{"compound": "SnZnCdO4", "space_group": "Pmma", "method": "GGA-PBE", "a-axis length [Å]": 6.268, "length of lattice vector b [Å]": 3.306, "length of lattice vector c [Å]": 9.072}
{"compound": "rutile-type ZrO2", "space_group": "P42/mnm", "method": "GGA-PBEsol", "a-axis length [Å]": 4.842, "length of lattice vector c [Å]": 3.233, "density [g/cm3]": 5.399, "average nearest-neighbor distance ⟨d_NN⟩ [Å]": 2.093, "minimum interatomic distance [Å]": 2.093, "experiment": "ZrO2 (phase not stated): density = 5.7 g/cm³ (298 K)"}
{"compound": "GaAlCdS4", "space_group": "P2", "method": "GGA-PBE", "a-axis length [Å]": 5.639, "length of lattice vector b [Å]": 10.30, "length of lattice vector c [Å]": 5.643}
{"compound": "MnCoNi6", "space_group": "P4/mmm", "method": "GGA-PBE", "a-axis length [Å]": 3.545, "length of lattice vector c [Å]": 7.115}
{"compound": "CrMo3S4Se4", "space_group": "P3m1", "system": "Sb_Mo (next to 6 S), 1/9 substitution", "method": "rVV10", "a-axis length [Å]": 3.319, "length of lattice vector c [Å]": 25.16, "average bond length at the dopant site (6 nearest neighbors) [Å]": 2.653, "per-atom volume change ΔV/V_0 [%]": 2.761}
{"compound": "Ni2FeMn", "space_group": "P4/mmm", "system": "Co_Mn, 25% Co substitution", "method": "GGA-PBE", "remark": "doubtful", "a-axis length [Å]": 3.623, "length of lattice vector c [Å]": 3.527, "average bond length at the dopant site (12 nearest neighbors) [Å]": 2.513, "per-atom volume change ΔV/V_0 [%]": 1.401}
{"compound": "Si4Ge3C", "space_group": "P-43m", "system": "P_Ge, 1/24 substitution", "method": "DFT-LDA", "a-axis length [Å]": 5.187, "average bond length at the dopant site (4 nearest neighbors) [Å]": 2.308, "per-atom volume change ΔV/V_0 [%]": -0.381}
{"compound": "cubic Laves phase Zn2Mg", "system": "Hf_Mg, 1/8 substitution", "method": "r2SCAN meta-GGA", "a-axis length [Å]": 7.277, "average bond length at the dopant site (16 nearest neighbors) [Å]": 3.014, "per-atom volume change ΔV/V_0 [%]": 0.127}